## AuLa2Ni3Sn4 (P-4m2)
r²SCAN results
principal component of the electric field gradient at the gold site: -6.36 ×10²¹ V/m²
asymmetry parameter η of the Au EFG tensor: 0.00

## AuRhTa (Imm2)
r²SCAN results
principal component of the electric field gradient at the gold site: -14.8 ×10²¹ V/m²
asymmetry parameter η of the Au EFG tensor: 0.47
size of the Au NMR quadrupolar coupling CQ: 196 MHz
maximum gold nuclear quadrupole resonance (NQR) frequency: 102 MHz

## LaIrAs (I41md)
r²SCAN results
principal component of the electric field gradient at the iridium site: 38.5 ×10²¹ V/m²
asymmetry parameter η of the Ir EFG tensor: 0.24

## Hf2IrV3 (R-3m)
r²SCAN results
principal component of the electric field gradient at the hafnium site: -8.28 ×10²¹ V/m²
size of the Hf NMR quadrupolar coupling CQ: 674 MHz
maximum hafnium nuclear quadrupole resonance (NQR) frequency: 145 MHz

## AgF6Fr2Yb (Fm-3m)
r²SCAN results
principal component of the electric field gradient at the francium site: 1.01 ×10²¹ V/m²
asymmetry parameter η of the Fr EFG tensor: 0.95
principal component of the electric field gradient at the silver site: -0.20 ×10²¹ V/m²
asymmetry parameter η of the Ag EFG tensor: 0.59
principal component of the electric field gradient at the fluorine site: 3.77 ×10²¹ V/m²
asymmetry parameter η of the F EFG tensor: 0.05

## Au2BaGa (Pnma)
r²SCAN results
principal component of the electric field gradient at the gold site: -31.5 ×10²¹ V/m²
asymmetry parameter η of the Au EFG tensor: 0.70

## AuCu2Sr8 (C2/m)
r²SCAN results
principal component of the electric field gradient at the gold site: -1.82 ×10²¹ V/m²
asymmetry parameter η of the Au EFG tensor: 0.86
size of the Au NMR quadrupolar coupling CQ: 24.0 MHz
maximum gold nuclear quadrupole resonance (NQR) frequency: 13.4 MHz

## AlPt2Ta (P4/mmm)
r²SCAN results
principal component of the electric field gradient at the platinum site: 0.93 ×10²¹ V/m²
asymmetry parameter η of the Pt EFG tensor: 0.00
maximum tantalum nuclear quadrupole resonance (NQR) frequency: 87.0 MHz